DFT results

Fe2CoPt2Ni (#99)
functional: r²SCAN
polycrystalline shear wave velocity: 2.594 km s⁻¹
Debye characteristic temperature from elastic data: 368.1 K

ordered MgHf0.5Zr0.5N2 (#10)
functional: r²SCAN
polycrystalline shear wave velocity: 4.495 km s⁻¹
Debye characteristic temperature from elastic data: 658.4 K

ordered Mg3Si0.5Ge1.5 (#74)
functional: SevenNet-l3i5 (machine-learned potential)
polycrystalline shear wave velocity: 1.973 km s⁻¹
Debye characteristic temperature from elastic data: 244.6 K

VIr4Co3 (I4/mmm)
functional: r²SCAN
remark: doubtful
polycrystalline shear wave velocity: 3.019 km s⁻¹
Debye characteristic temperature from elastic data: 424.5 K

LaMnSbO6 (#149)
functional: r²SCAN+rVV10
polycrystalline shear wave velocity: 3.246 km s⁻¹
Debye characteristic temperature from elastic data: 459.7 K

La2SbSe (Fd-3m)
functional: SevenNet-0 (machine-learned potential)
polycrystalline shear wave velocity: 1.759 km s⁻¹
Debye characteristic temperature from elastic data: 185.9 K

SrSbAsO6 (#163)
functional: SevenNet-l3i5 (machine-learned potential)
polycrystalline shear wave velocity: 3.110 km s⁻¹
Debye characteristic temperature from elastic data: 428.1 K

Mn5CoZn4 (#123)
functional: r²SCAN
polycrystalline shear wave velocity: 2.857 km s⁻¹
Debye characteristic temperature from elastic data: 393.9 K